## SnSi5 [P1, triclinic], arsenic replacing silicon (AsSi) (site 8 of 10), 1 in 30
TASK results
theoretical maximum gap around the Fermi energy: 0.403 eV
theoretical highest occupied to lowest unoccupied eigenvalue gap: 0.000 eV

## KGaPo2 [I4/mcm, tetragonal]
DFT (r2SCAN) results
unit-cell parameter a: 8.841 angstrom
c-axis length: 7.189 angstrom

## UAsS [P4/nmm], (100) surface, 9.5 Å film
DFT-PBEsol results
net magnetization: 0.76 Bohr magnetons per atom

## VMoSi4 [Cmme, orthorhombic]
DFT-PBEsol results
density of states N(E) averaged over approximately EF ± 0.4 eV: 0.316 states/eV per atom
Young's modulus (Voigt–Reuss–Hill average): 374.1 GPa
highest phonon frequency at q = 0 for the cell used in the calculation: 425.2 cm⁻¹

## Cu5Co2PtNi6 [Cm, monoclinic]
DFT-PBEsol results
net magnetization: 0.46 Bohr magnetons per atom

## ordered LaIn0.5Ga0.5 [P4/mmm, tetragonal]
PET-OMat-S (machine-learned potential) results
isotropic shear modulus μ (Hill approximation): 19.60 GPa
Young's modulus (Voigt–Reuss–Hill average): 51.83 GPa
c11: 59.26 GPa
c12: 42.51 GPa
c13: 43.16 GPa
c33: 60.68 GPa

## 1T-vanadium diselenide [P-3m1, trigonal], niobium replacing vanadium (Nb_V), 1 in 9
DFT (r2SCAN) results
density of states N(E) averaged over approximately EF ± 0.4 eV: 0.500 states/eV per atom
spin polarization around the Fermi energy: 73.82 %
total magnetization of the cell: 9.535 Bohr magnetons
largest on-site spin moment: 1.398 Bohr magnetons

## 3C-silicon carbide, vanadium replacing silicon, 3.7% V
hybrid DFT (HSE06) results
remark: doubtful
theoretical maximum gap around the Fermi energy: 1.392 eV
measured: undoped SiC (β (cubic, diamond-type), F-43m): band gap = 2.2 eV

## Pd2Cu [I4/mmm, tetragonal], zinc replacing copper (ZnCu), 1 in 9
PET-OMat-S (machine-learned potential) results
ΔE_sub: -1.14 eV

## alpha-PbO2 [Pbcn], Mg substituting for Pb, 25% Mg
DFT (r2SCAN) results
unit-cell parameter a: 4.668 angstrom
cell parameter along the b axis: 6.160 angstrom
c-axis length: 5.519 angstrom
average nearest-neighbor distance at the 6-coordinate dopant site: 2.088 angstrom
relative change in volume per atom: -4.011 %

## MnCoFe4Pt2Pd2Ni2 [Pm]
hybrid DFT (HSE06) results
remark: doubtful: it includes the strain energy of another functional's geometry
ΔH_mix relative to MnCoFe6Pd2Ni2 (Pm) and MnCoPt6Pd2Ni2 (Pm): -78.97 meV per atom

## NaAgF2 [C2/m]
DFT-PBEsol results
enthalpy of formation: -1.80 eV/atom